{"formula": "β-barium hexafluorozirconate", "xc": "r²SCAN+rVV10", "calculated density [g/cm3]": 4.86, "energy relative to the most stable decomposition products [meV/atom]": 16, "E_coh [eV per atom]": 5.90}
{"formula": "orthorhombic CsTl3F4", "sg": "Pmc21", "xc": "r2SCAN meta-GGA", "calculated density [g/cm3]": 7.16, "energy relative to the most stable decomposition products [meV/atom]": 16, "E_coh [eV per atom]": 3.42}
{"formula": "monoclinic KBaVP2", "sg": "C2/m", "xc": "r2SCAN meta-GGA", "magnetic moment [Bohr magnetons per atom]": 0.00}
{"formula": "rhombohedral NaEu2SbO6", "sg": "R3", "xc": "r2SCAN meta-GGA", "calculated density [g/cm3]": 6.55, "energy relative to the most stable decomposition products [meV/atom]": 99, "E_coh [eV per atom]": 4.92}
{"formula": "orthorhombic SrEuZr2O6", "sg": "Pmn21", "xc": "r2SCAN meta-GGA", "remark": "the magnetic order is undecided", "max. atomic moment [Bohr magnetons]": 6.68, "volume magnetization μ_0M [T]": 0.59, "min(E_non-FM) − E_FM [meV per magnetic atom]": 0.0}
{"formula": "tetragonal V2Re3B3", "sg": "I4cm", "xc": "r2SCAN meta-GGA", "G [GPa]": 171, "Young modulus [GPa]": 439}
{"formula": "orthorhombic Sn2BrF3", "sg": "Cmcm", "xc": "HSE06 hybrid DFT", "calculated band gap [eV]": 3.32}
{"formula": "orthorhombic K2Au2Sn", "sg": "Fdd2", "xc": "r2SCAN meta-GGA", "enthalpy of formation [eV per atom]": -0.41}